First-principles data

According to LC-ωPBE-D3(BJ)/SMD//B3LYP-D4, the aqueous cleavage of the Si-C bond of Si(OH)2F-CH3 (a cluster model of a low-k organosilicate) by NH2O⁻ (3 further explicit waters, etchant at 1 mol/L, associative path) (remark: this method missed its lab check) has a ΔG(separated reactants → reactant complex) at 25 °C of -27.9 kJ mol⁻¹, a free energy of the Si–O bond-forming transition state TS1 relative to the isolated reactants at 25 °C of 18.1 kJ mol⁻¹, a Gibbs free energy of the first intermediate (adduct) relative to the separated reactants at 25 °C of -8.9 kJ mol⁻¹, a G_rel of the second TS (H transfer and Si–O bond formation, 25 °C, zero at the isolated reactants) of 71.8 kJ mol⁻¹, a free energy of intermediate 2 (an adduct) with respect to the isolated reactants at 25 °C of 58.1 kJ mol⁻¹ and a third-transition-state Gibbs energy measured from the separated reactants, for breaking of the Si-C bond and transfer of H, 25 °C of 119.9 kJ mol⁻¹. According to LC-ωPBE-D3(BJ)/SMD//B3LYP-D4, the aqueous oxidation of the Ga-P bond of Ga(OH)2(H2O)-PH2 (a cluster model of GaP) by H2O2 (2 further explicit waters, etchant at 1 mol/L, multistep oxidation) (remark: this method missed its lab check; includes the metal's uptake of water; the metal may hold too few waters) has a ΔG(separated reactants → reactant complex) at 25 °C of -1.9 kJ mol⁻¹, a ΔG‡(TS1) relative to separated reactants (Ga–O formation + 2 H transfers, 25 °C) of 45.1 kJ mol⁻¹, a relative Gibbs energy of intermediate 1 (bond intact, new group other than H2O on the metal center, 25 °C, separated reactants = 0) of 5.9 kJ mol⁻¹, a G(TS2, 2 H transfers) − G(separated reactants) at 25 °C of 57.4 kJ mol⁻¹, a relative free energy of the bond-intact second intermediate bearing a new non-aqua ligand on the metal (25 °C, sum of isolated reactants set to zero) of 16.9 kJ mol⁻¹ and a free energy of transition state 3 relative to the isolated reactants, P-O bond forming while the Ga-P and O-O bonds break with H transfer, 25 °C of 107.5 kJ mol⁻¹. At the r²SCAN-D4/SMD//B3LYP-D4 level, the aqueous reaction of H3PO4 with Si(NH2)3–NH2 (a molecular model of silicon nitride) to cleave the Si–N linkage (4 further explicit waters, etchant at 1 mol/L, associative path) (remark: this method missed its lab check) shows a ΔG(separated reactants → reactant complex) at 25 °C of -19.4 kJ mol⁻¹, a free energy of the Si–O bond-forming transition state TS1 relative to the isolated reactants at 25 °C of 1.1 kJ mol⁻¹, a Gibbs free energy of the first intermediate (adduct) relative to the separated reactants at 25 °C of -37.4 kJ mol⁻¹, a G(TS2, 3 H transfers) − G(separated reactants) at 25 °C of -41.9 kJ mol⁻¹, a free energy of intermediate 2 (an adduct) with respect to the isolated reactants at 25 °C of -91.0 kJ mol⁻¹ and an Int3 adduct free energy vs. free reactants (25 °C) of -83.1 kJ mol⁻¹. At the ωB97M-V/C-PCM//B3LYP-D4 level, the cleavage of the Sc–O bond by HCl in water for the Sc(OH)2(H2O)-OSc(OH)2(H2O) cluster model of Sc2O3 (3 further explicit waters, etchant at 1 mol/L, its parts already together, a path on which the metal first binds the new group) (remark: this method missed its lab check; includes the metal's uptake of water; the metal may hold too few waters; forms with a further bridge, which can be much lower, were left out) shows a ΔG(separated reactants → reactant complex) at 25 °C of -154.5 kJ mol⁻¹, a relative free energy of the pre-cleavage intermediate carrying a new non-aqua ligand on the metal (25 °C, sum of isolated reactants set to zero) of -173.9 kJ mol⁻¹, a Gibbs energy of the Sc–O cleavage transition state (TS2) at 25 °C measured from the reactants at infinite separation of -125.8 kJ mol⁻¹ and a product-complex free energy at 25 °C, referenced to the free reactants of -139.2 kJ mol⁻¹. At the PBE0-D3(BJ)/SMD//B3LYP-D4 level, the aqueous oxidation of the Si-Ge bond of SiF3-Ge(SiH3)3 (a cluster model of SiGe) by HO2⁻ (3 further explicit waters, etchant at 1 mol/L, multistep oxidation) (remark: this method missed its lab check) shows a ΔG(separated reactants → reactant complex) at 25 °C of 23.8 kJ mol⁻¹, a free energy ΔG of the reaction intermediate referenced to infinitely separated reactants (adduct, 25 °C) of -54.9 kJ mol⁻¹, a TS2 free energy at 25 °C referenced to infinitely separated reactants (Ge-O bond making, Si-Ge and O-O bond breaking, H transfer) of -32.4 kJ mol⁻¹ and a product-complex free energy at 25 °C, referenced to the free reactants of -482.3 kJ mol⁻¹. At the ωB97M-V/SMD//B3LYP-D4 level, Si–Si bond breaking by F⁻ attack on SiF3-SiH2OH in water (cluster model for Si) (3 further explicit waters, etchant at 1 mol/L, associative path) (remark: this method missed its lab check) shows a ΔG(separated reactants → reactant complex) at 25 °C of 3.5 kJ mol⁻¹, a free energy of the Si–F bond-forming transition state TS1 relative to the isolated reactants at 25 °C of 6.1 kJ mol⁻¹, a Gibbs free energy of the first intermediate (adduct) relative to the separated reactants at 25 °C of -32.1 kJ mol⁻¹, a Gibbs energy of the second transition state relative to the separated reactants (Si-O forms, Si-Si breaks and H transfer, 25 °C) of 47.7 kJ/mol, a G(INT2) − G(separated reactants) at 25 °C (bond broken, new group on the center) of 19.2 kJ mol⁻¹ and a G(TS3, 4 H transfers) − ΣG(isolated reactants) at 25 °C of 32.5 kJ mol⁻¹. At the LC-ωPBE-D3(BJ)/SMD//B3LYP-D4 level, the oxidative attack of H2O2 together with HCl on the Si–Si bond of the silicon model cluster SiF3-SiH3 in water (3 further explicit waters, etchant at 1 mol/L, its parts already together, multistep oxidation) (remark: this method missed its lab check) shows a ΔG(separated reactants → reactant complex) at 25 °C of 23.8 kJ mol⁻¹, a free energy ΔG of the reaction intermediate referenced to infinitely separated reactants (adduct, 25 °C) of 50.8 kJ mol⁻¹, a relative Gibbs energy of transition state 2 (separated reactants = 0), formation of 2 Si–O bonds, cleavage of Si–Si and O–O, 25 °C of 76.2 kJ mol⁻¹ and a product-complex free energy at 25 °C, referenced to the free reactants of -509.1 kJ mol⁻¹. At the r²SCAN-D4/SMD//B3LYP-D4 level, the splitting of the Si–Cl bond in Si(SiH3)3–Cl (a cluster mimicking Si after halogen-based etching) on reaction with HF under aqueous conditions (2 further explicit waters, etchant at 1 mol/L, associative path) (remark: this method missed its lab check) shows a ΔG(separated reactants → reactant complex) at 25 °C of 32.9 kJ mol⁻¹, a Gibbs free energy of the first transition state (Si-F bond formation and H transfer) relative to the separated reactants at 25 °C of 32.1 kJ mol⁻¹, a free energy ΔG of the reaction intermediate referenced to infinitely separated reactants (adduct, 25 °C) of 27.4 kJ mol⁻¹, a Gibbs free energy of TS2 (Si–Cl bond cleavage with H transfer) relative to the separated reactants at 25 °C of 59.4 kJ mol⁻¹ and a product-complex free energy at 25 °C, referenced to the free reactants of 9.4 kJ mol⁻¹. At the ωB97M-V/C-PCM//B3LYP-D4 level, OH⁻ attack on a ZrF3-OZr(OH)3 cluster representing ZrO2 with Zr–O bond rupture in aqueous medium (3 further explicit waters, etchant at 1 mol/L, hydrolysis) (remark: this method missed its lab check; includes the metal's uptake of water; the metal may hold too few waters; forms with a further bridge, which can be much lower, were left out) shows a ΔG(separated reactants → reactant complex) at 25 °C of -234.7 kJ mol⁻¹ and a ΔG‡ (Zr–O cleavage, 25 °C, vs. separated reactants) of -156.0 kJ mol⁻¹. According to ωB97M-V/C-PCM//B3LYP-D4, Si-Si bond oxidation in an aqueous medium with HO2⁻ as the oxidant (silicon represented by a Si(OH)3-Si(SiH3)3 cluster) (3 further explicit waters, etchant at 1 mol/L, multistep oxidation) (remark: this method missed its lab check) has a ΔG(separated reactants → reactant complex) at 25 °C of -25.7 kJ mol⁻¹, a Gibbs free energy of the first transition state (Si-O bond formation and H transfer) relative to the separated reactants at 25 °C of 13.8 kJ mol⁻¹, a free energy ΔG of the reaction intermediate referenced to infinitely separated reactants (adduct, 25 °C) of -12.5 kJ mol⁻¹, a ΔG(25 °C) for separated reactants → TS2 (Si–Si and O–O cleavage with Si–O formation and H transfer) of 1.3 kJ mol⁻¹ and a product-complex free energy at 25 °C, referenced to the free reactants of -528.0 kJ mol⁻¹. At the r²SCAN-D4/SMD//B3LYP-D4 level, the aqueous oxidation of the Si-As bond of SiF3-AsH2 (a cluster model of arsenic-doped silicon) by H2O2 (3 further explicit waters, etchant at 1 mol/L, multistep oxidation) (remark: this method missed its lab check) shows a ΔG(separated reactants → reactant complex) at 25 °C of 31.2 kJ mol⁻¹, a Gibbs free energy of the first transition state (Si-O bond formation and H transfer) relative to the separated reactants at 25 °C of 26.7 kJ mol⁻¹, a free energy ΔG of the reaction intermediate referenced to infinitely separated reactants (adduct, 25 °C) of 19.7 kJ mol⁻¹, a TS2 free energy at 25 °C referenced to infinitely separated reactants (As-O bond making, Si-As and O-O bond breaking, H transfer) of 19.3 kJ mol⁻¹ and a product-complex free energy at 25 °C, referenced to the free reactants of -378.6 kJ mol⁻¹. According to PBE0-D3(BJ)/SMD//B3LYP-D4, the cleavage of the Sc–N bond by H3PO4 in water for the Sc(OH)F(H2O)-NHSc(OH)2(H2O) cluster model of ScN (3 further explicit waters, etchant at 1 mol/L, a path on which the metal first binds the new group) (remark: this method missed its lab check; includes the metal's uptake of water; the metal may hold too few waters; forms with a further bridge, which can be much lower, were left out) has a ΔG(separated reactants → reactant complex) at 25 °C of -110.7 kJ mol⁻¹, a free energy of the Sc–O bond-forming transition state TS1 relative to the isolated reactants at 25 °C of -92.9 kJ mol⁻¹, a relative free energy of the pre-cleavage intermediate carrying a new non-aqua ligand on the metal (25 °C, sum of isolated reactants set to zero) of -137.3 kJ mol⁻¹, a Gibbs free energy of TS2 (Sc–N bond cleavage with H transfer) relative to the separated reactants at 25 °C of -92.3 kJ mol⁻¹ and a product-complex free energy at 25 °C, referenced to the free reactants of -202.4 kJ mol⁻¹.